When Cl$_6$Cs$_2$IrNa (space group Fm-3m, no. 225) is calculated with DFT (r2SCAN), the static permittivity is 6.
We ran DFT-PBEsol on Cl$_2$HK$_3$ (space group P-3m1, no. 164) (+1.5% [11-20] uniaxial strain, lateral dimensions fixed) and found that its static permittivity is 7.
When Ag$_2$BiCl$_6$Tl (space group R3, no. 146) is calculated with DFT-PBEsol, the static permittivity is 14.
Experimentally, CaO (Fm-3m) has a static permittivity of 11.8 (283 K, at 2 MHz). We ran DFT (r2SCAN) on CsCl-type calcia and found that its static permittivity is 52.
When barium aluminum oxide (space group Ama2, no. 40) (-1% isotropic strain within the (001) plane) is calculated with DFT-PBEsol, the static permittivity is 10.
When SrAl2Se4 (space group P4/nbm) is calculated with DFT-PBEsol, the static permittivity is 10.
When MgPb2SSe2 (space group Cmc21) is calculated with DFT-PBEsol (remark: doubtful), the static permittivity is 53.
As measured, AlPO4 (phase not stated) has a static permittivity of 3 (microwave dielectric ceramic). We ran GAM on low-cristobalite aluminum orthophosphate (space group C222$_1$, no. 20) and found that its static permittivity is 4.